orthorhombic W3N5 (#61) by r2SCAN -> total magnetic moment per atom 0.0 Bohr magnetons per atom